DFT results

| Formula | Case | Theory | Remark | Energy of reactive adsorption from the gas phase, negative for exothermic adsorption [eV] |
|---|---|---|---|---|
| SiMe4 adsorbed on fluorinated rutile SnO2(110), with 4.7 terminal F and 4.7 bridging F per nm² | coverage 0.78 per nm², reacted: split into SiC2H6 (on F) and C2H6 (unbound), 2 Si-C bonds opened and 1 C-C bond formed | r²SCAN+rVV10 | not checked against measurements; electrons probably enter the slab's conduction band, so it's sensitive to the cell and method; depends on the slab's thickness; other products may be lower | -2.20 |
| adsorption structure of MoCl5 on bare, non-hydroxylated β-Si3N4(0001) | coverage 0.67 per nm², reacted: split into MoCl3 (on N and Si) and 2 × Cl (on Si), 2 Mo-Cl bonds opened | rev-vdW-DF2//r²SCAN+rVV10 | not checked against measurements; the surface is metastable, as it has a lower form; other products may be lower | -7.00 |
| SiH2(NEt2)2 adsorbed on bare bixbyite In2O3(111) | coverage 0.56 per nm², reacted: split into SiC8H21N2 (on O) and H (on O), 1 Si-H bond opened | rev-vdW-DF2//r²SCAN+rVV10 | not checked against measurements; electrons probably enter the slab's conduction band, so it's sensitive to the cell and method; other products may be lower | -2.76 |
| SiMe3Cl adsorbed on bare α-Al2O3(1-102) | coverage 0.82 per nm², reacted: split into SiC3H9 (on O) and Cl (on Al), 1 Si-Cl bond opened | ωB97M-V//r²SCAN+rVV10 | not checked against measurements; other products may be lower | -1.77 |
| BF3 adsorbed on a bare AlN(10-10) slab | coverage 1.08 per nm², reacted: split into BF2 (on Al and N) and F (on Al), 1 B-F bond opened | RPBE-D3//r²SCAN+rVV10 | not checked against measurements; other products may be lower | -3.10 |
| CF2(ads) on bare monoclinic-phase ZrO2(001) | coverage 0.93 per nm², reacted: split into CF (on O and Zr) and F (on Zr), 1 C-F bond opened | RPBE-D3//r²SCAN+rVV10 | not checked against measurements; the surface is metastable, as it has a lower form; other products may be lower | -3.55 |
| HNMe2 adsorbed on zinc-blende ZnS(110), with one H2S for each top Zn, a third of them split into SH and H | coverage 0.82 per nm², reacted: C2H8N (with H from the surface, unbound) | rev-vdW-DF2//r²SCAN+rVV10 | not checked against measurements; the surface is metastable, as it has a lower form; other products may be lower | -1.15 |
| H2O2 adsorbed on bare GaAs(110) | coverage 0.74 per nm², reacted: split into OH2 (on Ga) and O (on As and Ga), 1 O-O and 1 O-H bonds opened and 1 O-H bond formed | ωB97M-V//r²SCAN+rVV10 | the same calculation in r2SCAN+rVV10 missed its lab check; other products may be lower | -3.67 |
| ClF3 on GaN(0001) with the top Ga atoms 75% NH2- and 25% NH3-covered | coverage 0.95 per nm², reacted: split into F2Cl (unbound) and F (on N), 1 Cl-F bond opened | rev-vdW-DF2//r²SCAN+rVV10 | not checked against measurements; the slab has an unscreened polarization field; other products may be lower | -2.11 |
| SiMe3Cl adsorbed on amorphous Ta2O5 with 4.7 OH per nm² | coverage 0.79 per nm², reacted: split into SiC3H9 (on O) and Cl (unbound), 1 Si-Cl bond opened | RPBE-D3//r²SCAN+rVV10 | not checked against measurements; one small patch, and a learned potential made the glass; the surface is metastable, as it has a lower form; other products may be lower | -1.35 |
| Sn(NMe2)4 adsorbed on bare θ-TaN(0001), ending in Ta | coverage 1.12 per nm², reacted: split into SnC6H16N3 (on Ta), C2H5N (on Ta) and 3 × H (on Ta), 1 Sn-N and 3 C-H bonds opened | rev-vdW-DF2 | the same calculation in r2SCAN+rVV10 missed its lab check; the surface is metastable, as it has a lower form; other products may be lower | -7.68 |
| trimethylchlorosilane adsorbed on clean ZrN(100) | coverage 0.73 per nm², reacted: split into SiC3H9 (on Zr) and Cl (on Zr), 1 Si-Cl bond opened | rev-vdW-DF2 | the same calculation in r2SCAN+rVV10 missed its lab check; other products may be lower | -1.74 |
| SiH2Cl2 adsorbed on a bare InAs(110) slab | coverage 0.64 per nm², reacted: split into SiH2Cl (on As) and Cl (on In), 1 Si-Cl bond opened | RPBE-D3//r²SCAN+rVV10 | the same calculation in r2SCAN+rVV10 missed its lab check; other products may be lower | -0.61 |
| ZrCp(NMe2)3 adsorbed on α-cristobalite SiO2(101) with 4.9 F per nm² | coverage 0.61 per nm², reacted: split into ZrC9H17N2F (with F from the surface, unbound) and C2H6N (on Si), 1 Zr-N bond opened | rev-vdW-DF2//r²SCAN+rVV10 | not checked against measurements; other products may be lower | -1.27 |
| SiH2Cl2 adsorbed on a bare TaC(100) slab | coverage 0.78 per nm², reacted: split into SiH2Cl (on C and Ta) and Cl (on Ta), 1 Si-Cl bond opened | vdW-DF2 | the same calculation in r2SCAN+rVV10 missed its lab check; other products may be lower | -1.18 |
| atomic N adsorbed on Ge(111), with one H on each top Ge atom | coverage 0.80 per nm², reacted: NH (with H from the surface, on Ge) | RPBE-D3//r²SCAN+rVV10 | not checked against measurements; other products may be lower | -3.36 |